When BeHo₅S₄(110) surface [I4/m] is calculated with r2SCAN, the specific surface energy is 0.95 J/m^2.

We ran r2SCAN on GaZn₂CuTe₄ [I4̄2m] and found that its average volume per atom is 27.9 Å^3/atom.

We ran r2SCAN+U on Cu₂O₃ [R3̄c] and found that its G is 97 GPa and its Young's modulus of elasticity is 251 GPa.

We ran r2SCAN, for the best-conducting or the mean polarisation on Sc2GeN [P63/mmc] (remark: above a zero of ε1 at 3.86 eV that is too damped to count) and found that its lowest plasmon resonance energy (max-conductivity or avg. polarization) is 14.34 eV.

We ran r2SCAN on InSc₃Se₆ [R3] and found that its D_calc is 4.87 g/cm³, its energy above the lowest-energy combination of other phases is 59 meV atom⁻¹ and its energy of cohesion is 4.56 eV per atom.

When W₃Ta₄Ti [Pmmm] (pair: Ti W) is calculated with a learned potential, the lowest two-atom swap energy from a machine-learned potential (MLIP-relaxed cells, no DFT relaxation) is -0.07 eV and the MLIP energy of the most stable alternative ordering relative to the crystal (smallest cells, or any cell if clearly below the crystal, relaxed with the MLIP but not DFT) is -9 meV atom⁻¹.

We ran r2SCAN+rVV10 on Nd3InC [Pm-3m] and found that its formation energy from the elements is -0.48 eV per atom.

We ran r2SCAN on Ba2YbSbO6 [Fm-3m] and found that its D_calc is 7.51 g/cm³, its energy above the lowest-energy combination of other phases is -120 meV atom⁻¹ and its energy of cohesion is 5.42 eV per atom.